According to HSE06, N on O's site in amorphous InGaZnO4 (at an O site originally bonded to Zn at 1.92 Å, Zn at 1.95 Å, In at 2.09 Å, Zn at 2.22 Å) (remark: a learned potential made the glass; not checked against measurements, and a related check on crystals missed; a single hole may be bound too weakly; one site in one model) has a donor level (+1/0) below Ec of 0.96 eV, an acceptor level (0/-1) below Ec of 0.56 eV, a donor level (+1/0) above Ev of 1.61 eV and an acceptor level (0/-1) above Ev of 2.01 eV.